Calculated properties

compound; space group; system; theory; remark; density of states within about 0.4 eV of the Fermi level [states/eV per atom]
Ta5W4Pd intermetallic; P4/mmm; neutral Ta_W defect (8-fold site), 40 atoms/cell; DFT (PBEsol); -; 0.766
La2Ir4AsP3; P-4m2; Ga substituting for As, 1 in 4; MS0; -; 0.480
YNbN2; P63/mmc; -; MVS; doubtful: the average over energy may be far from the value at the Fermi level itself, and can even change the other way; 0.023
RuRh5Al6 intermetallic; Immm; Ge_Al defect (next to 6 Rh and 2 Ru), 1 of 12 replaced; HISS; doubtful; 0.140